Calculated properties

CaHgO2 (R-3m)
functional: TASK
calculated smallest direct gap: 3.977 eV

CdZn3S3Se (R3m), +4.5% shear strain between [0001] and [11-20]
functional: Stillinger-Weber (force field)
energy relative to the unstrained cell: 4.424 meV/atom
shear stress: 1.456 GPa

half-Heusler TiIrSb (F-43m), uniaxially strained by +1.2% along [110]
functional: PET-OMAD-S+D3(BJ) (machine-learned potential)
energy relative to the unstrained cell: 1.042 meV/atom
uniaxial stress, positive in tension: 1.464 GPa

Fe4Pt5 (I4/mmm)
functional: EAM (force field)
remark: doubtful: the cell is unstable against strain in DFT
shear modulus (Hill average): 61.59 GPa
Young's modulus (Hill average): 169.0 GPa
elastic constant C11: 317.2 GPa
elastic constant C12: 129.2 GPa
elastic constant C13: 198.1 GPa
elastic constant C33: 304.6 GPa